Calculated properties

PET-OMat-S (machine-learned potential) run on lanthanum yttrium oxide (Cm), (001) plane strained biaxially by -1% finished: energy relative to the unstrained cell = 2.316 meV/atom, mean in-plane stress, positive in tension = -2.389 GPa
DFT-PBE run on TiMoH (Cm), (100) plane strained biaxially by -2.4% finished: lattice constant a = 4.915 Å, lattice constant b = 3.071 Å, lattice constant c = 4.466 Å, density = 7.183 g/cm³, mean distance to the nearest neighbour = 1.857 Å, shortest distance from Ti to its first shell of neighbours = 1.891 Å
DFT-PBE run on LaMnSn₂ (Cmcm) finished: lattice constant a = 4.724 Å, lattice constant b = 17.66 Å, lattice constant c = 9.740 Å
PBE0@PBE run on t-hafnium dioxide, +1% [001] uniaxial strain finished: calculated band gap = 7.18 eV; vs lab value: unstrained HfO2 (phase not stated): band gap = 5.65 eV (indirect)
DFT-PBEsol run on SnGeSi₂O₈ (Imm2), (010) plane strained biaxially by -2% finished: volume = 9.0 Å³/atom
DFT-PBE run on InAl₂P₃ (Imm2), in the unit cell of InAl₂As₃ finished: mean distance to the nearest neighbour = 2.500 Å, mean distance from the P site to its 4 nearest neighbours = 2.545 Å
PET-MAD-S 1.6 (machine-learned potential) run on Hf2PtNiGe2 (P-4m2), -1% biaxial strain in the (001) plane finished: volume = 17.7 Å³/atom
PET-OMAD-S (machine-learned potential) run on Ti2CdN2 (P4mm) finished: volume = 15.8 Å³/atom